## α-cristobalite SiO2(101) surface with a coverage of 4.9 F/nm², etch step (*O)SiF3 + HF(g) → *OH + SiF4(g) (HF breaking the last Si-O back bond; once the site has reacted with 2 HF), 1.63 nm² cell
r²SCAN+rVV10 results
remark: charges from the smooth valence density
Bader charge QB (reacting Si, TS): 3.29 e
Bader charge QB (reacting O, TS): -1.56 e
Bader charge QB (reacting F, TS): -0.79 e
Bader charge QB (reacting H, TS): 0.70 e